{"formula": "Mo", "sg": "Im-3m, No. 229", "case": "substitutional titanium dopant, periodic simulation cell of 108 sites", "xc": "r2SCAN", "atomic magnetic moment of titanium [μ_B]": 0.00}